Q: What does PBEsol give for Mo4Cr (space group I4/m, no. 87)?
A: The atomic volume is 14.6 Å³ per atom.

Task: estimate the HSEsol result for a neutral missing magnesium atom (v_Mg) in Mg2Y3CrS8 (space group R-3m, no. 166) (28-atom cell).
Answer: calculated largest eigenvalue gap in the neighborhood of the Fermi level 1.156 eV, calculated energy gap between occupied and unoccupied states 0.000 eV, net spin magnetisation per cell 4 Bohr magnetons and largest local spin magnetic moment μ_spin 3.068 Bohr magnetons

Task: estimate the HISS+SOC result for a film with its surfaces parallel to the (10-10) planes of V2W (about 11 Å thick ({211} on the underlying cubic axes), with Cr for the outermost V).
Answer: calculated energy band gap 0.00 eV

Q: What does r2SCAN give for Sn6SiGe3 (space group Imm2, no. 44)?
A: The formation energy per atom is 0.10 eV atom⁻¹.